Calculated properties

[r2SCAN+U] SnVO(PO4) in P-1, (100) face, top layer O, then Sn: V magnetic moment (topmost sites, within atomic spheres) = 1.50 μ_B